Simulation summary

Al$_3$InS$_6$ (Cm), +3% (001) biaxial strain by r2SCAN+D4 (remark: without LO-TO splitting) -> highest optical phonon frequency at Γ 507 1/cm